Simulation summary

Q: What does DFT-LDA give for monoclinic PtNi3GeSi3 (space group Pm)?
A: The density of electronic states g(E) within roughly 0.2 eV on either side of the Fermi level is 0.309 states/eV per atom.

Task: estimate the GGA-PBEsol result for Ag3In4Sn (space group Pm) (+2% uniaxial strain along [001]).
Answer: density of electronic states g(E) within roughly 0.2 eV on either side of the Fermi level 0.367 states/eV per atom, strain energy 0.947 meV atom⁻¹ and axial stress under uniaxial loading (tensile positive) 0.672 GPa

Task: estimate the GGA-PBE result for Pt2NiCuAl5 (space group P3m1) (at 4.5 GPa).
Answer: density of electronic states g(E) within roughly 0.2 eV on either side of the Fermi level 0.504 states/eV per atom

Task: estimate the AM05 result for hexagonal zirconium mononitride (ZrN) (space group P6_3/mmc) (under uniaxial strain of -0.5% in the [0001] direction).
Answer: density of electronic states g(E) within roughly 0.2 eV on either side of the Fermi level 0.256 states/eV per atom

Q: What does GGA-PBEsol give for Al3Ni2 (space group R-3m)?
A: The density of electronic states g(E) within roughly 0.2 eV on either side of the Fermi level is 0.627 states/eV per atom.

Task: estimate the GGA-PBE result for hexagonal ScRuP (space group P-62m) ((0001) plane strained biaxially by -1%).
Answer: density of electronic states g(E) within roughly 0.2 eV on either side of the Fermi level 0.330 states/eV per atom, strain energy 3.300 meV atom⁻¹ and average of the two in-plane principal stresses (tension taken as positive) -3.399 GPa

Task: estimate the PW91 result for hexagonal tantalum monophosphide (TaP) (space group P-6m2).
Answer: density of electronic states g(E) within roughly 0.2 eV on either side of the Fermi level 0.153 states/eV per atom and average band velocity magnitude at EF 4.080 10⁵ m/s

Q: What does GGA-PBE give for orthorhombic Cu3CTe (space group Pmmm)?
A: The density of electronic states g(E) within roughly 0.2 eV on either side of the Fermi level is 0.677 states/eV per atom.

Task: estimate the r²SCAN result for rhombohedral SnBiSbSe4 (space group R3m) (under uniaxial strain of -2% in the [0001] direction).
Answer: density of electronic states g(E) within roughly 0.2 eV on either side of the Fermi level 0.339 states/eV per atom, strain energy 0.624 meV atom⁻¹ and axial stress under uniaxial loading (tensile positive) -0.334 GPa

Q: What does GGA-PBEsol give for CoPdSbAs (space group Pmm2) (-2.4% biaxial strain in the (001) plane)?
A: The density of electronic states g(E) within roughly 0.2 eV on either side of the Fermi level is 0.551 states/eV per atom, the strain energy is 10.46 meV atom⁻¹ and the average of the two in-plane principal stresses (tension taken as positive) is -4.182 GPa.

Experimentally, TiN (Fm-3m) has a shear modulus of 210 GPa (polycrystal, 298 K), a Young's modulus of 340 GPa, a C11 of 631 GPa (cubic) and a C12 of 165 GPa (cubic).
Task: estimate the revPBE result for rock-salt TiN (space group Fm-3m).
Answer: density of electronic states g(E) within roughly 0.2 eV on either side of the Fermi level 0.441 states/eV per atom, average band velocity magnitude at EF 6.794 10⁵ m/s, G_VRH 182.2 GPa, Young's modulus E in the Hill approximation 445.9 GPa, elastic stiffness constant C11 559.5 GPa and elastic stiffness constant C12 123.4 GPa

Q: What does GGA-PBE give for AgNi2Al (space group P3m1) (-3.6% biaxial strain in the (10-10) plane)?
A: The density of electronic states g(E) within roughly 0.2 eV on either side of the Fermi level is 0.943 states/eV per atom, the average band velocity magnitude at EF is 2.594 10⁵ m/s, the spin polarization ratio near the Fermi energy is -30.54 %, the highest spin magnetic moment among all atomic sites is 0.263 μ_B, the strain energy is 24.91 meV atom⁻¹ and the average of the two in-plane principal stresses (tension taken as positive) is -8.259 GPa.

Task: estimate the LAK result for Ba2AuSbSe4 (space group Pmmm).
Answer: density of electronic states g(E) within roughly 0.2 eV on either side of the Fermi level 0.207 states/eV per atom

Task: estimate the GGA-PBE result for trigonal PdNiCu2Sn4 (space group P-3m1).
Answer: density of electronic states g(E) within roughly 0.2 eV on either side of the Fermi level 0.372 states/eV per atom

Q: What does WC give for cubic lanthanum cobalt oxide (at a pressure of 3 GPa)?
A: The density of electronic states g(E) within roughly 0.2 eV on either side of the Fermi level is 0.785 states/eV per atom, the spin polarization ratio near the Fermi energy is -77.74 % and the highest spin magnetic moment among all atomic sites is 1.201 μ_B.

Task: estimate the r²SCAN+rVV10 result for tetragonal CaPb2Sb2 (space group I4/mmm) (at a pressure of 4 GPa).
Answer: density of electronic states g(E) within roughly 0.2 eV on either side of the Fermi level 0.387 states/eV per atom

Q: What does GGA-PBEsol give for Hf2Nb3 (space group Fmmm) (+1.5% biaxial strain in the (100) plane)?
A: The density of electronic states g(E) within roughly 0.2 eV on either side of the Fermi level is 1.569 states/eV per atom, the strain energy is 3.468 meV atom⁻¹ and the average of the two in-plane principal stresses (tension taken as positive) is 2.046 GPa.

Task: estimate the DFT-LDA result for monoclinic PtPdNi2Ge4 (space group Pm) (shear strain of +1.5% between the [100] and [010] directions).
Answer: density of electronic states g(E) within roughly 0.2 eV on either side of the Fermi level 0.352 states/eV per atom, strain energy 1.014 meV atom⁻¹ and shearing stress 1.529 GPa

Task: estimate the RPBE result for trigonal Ag2CuAl (space group P3m1) (fixed Ag2CuSn cell).
Answer: density of electronic states g(E) within roughly 0.2 eV on either side of the Fermi level 0.305 states/eV per atom and average band velocity magnitude at EF 8.326 10⁵ m/s

Task: estimate the DFT-LDA result for MoVB2 (space group I41md).
Answer: density of electronic states g(E) within roughly 0.2 eV on either side of the Fermi level 0.441 states/eV per atom

Q: What does WC give for Eu2STe (space group P4/mmm) (remark: doubtful)?
A: The density of electronic states g(E) within roughly 0.2 eV on either side of the Fermi level is 0.654 states/eV per atom and the spin polarization ratio near the Fermi energy is 83.77 %.

Q: What does rSCAN give for Rh (space group Fm-3m)?
A: The density of electronic states g(E) within roughly 0.2 eV on either side of the Fermi level is 1.288 states/eV per atom and the average band velocity magnitude at EF is 6.210 10⁵ m/s.

Task: estimate the AM05 result for hexagonal tantalum mononitride (TaN) (space group P6_3/mmc).
Answer: density of electronic states g(E) within roughly 0.2 eV on either side of the Fermi level 0.250 states/eV per atom

Task: estimate the GGA-PBEsol result for rhombohedral AuAgSn (space group R3m).
Answer: density of electronic states g(E) within roughly 0.2 eV on either side of the Fermi level 0.333 states/eV per atom

Task: estimate the GGA-PBEsol result for tetragonal TlGaSb2 (space group P4/mmm) (fixed TlGaBi2 cell).
Answer: density of electronic states g(E) within roughly 0.2 eV on either side of the Fermi level 0.604 states/eV per atom

Q: What does WC give for cubic mercurous oxide (Hg2O) (space group Pn-3m) (fixed Ag2O cell)?
A: The density of electronic states g(E) within roughly 0.2 eV on either side of the Fermi level is 0.211 states/eV per atom.

Q: What does GGA-PBEsol give for Pt5Ga3 (space group Cmmm)?
A: The density of electronic states g(E) within roughly 0.2 eV on either side of the Fermi level is 0.345 states/eV per atom.

Task: estimate the GGA-PBE result for anti-NiAs-type niobium mononitride (under uniaxial strain of +1.6% in the [0001] direction).
Answer: density of electronic states g(E) within roughly 0.2 eV on either side of the Fermi level 0.194 states/eV per atom, average band velocity magnitude at EF 4.410 10⁵ m/s, strain energy 4.605 meV atom⁻¹ and axial stress under uniaxial loading (tensile positive) 8.564 GPa

Task: estimate the SCAN result for orthorhombic ZrTiSi4 (space group F222) (under uniaxial strain of +2.4% in the [100] direction).
Answer: density of electronic states g(E) within roughly 0.2 eV on either side of the Fermi level 0.324 states/eV per atom, strain energy 7.255 meV atom⁻¹ and axial stress under uniaxial loading (tensile positive) 6.332 GPa

Q: What does PBE+D3 give for orthorhombic CaAg (space group Cmcm)?
A: The density of electronic states g(E) within roughly 0.2 eV on either side of the Fermi level is 0.586 states/eV per atom and the average band velocity magnitude at EF is 5.580 10⁵ m/s.

Task: estimate the PBE+D4 result for CdHgSbCl (space group P3m1) (at 0.5 GPa).
Answer: density of electronic states g(E) within roughly 0.2 eV on either side of the Fermi level 0.224 states/eV per atom

Q: What does DFT-LDA give for trigonal TaSiC2 (space group P3m1)?
A: The density of electronic states g(E) within roughly 0.2 eV on either side of the Fermi level is 0.505 states/eV per atom and the average band velocity magnitude at EF is 3.238 10⁵ m/s.